DFT results

* trigonal BiSb5Se6 (P3m1, #156): DFT-LDA (remark: doubtful: it includes the strain energy of another functional's geometry) formation energy -0.3 eV/atom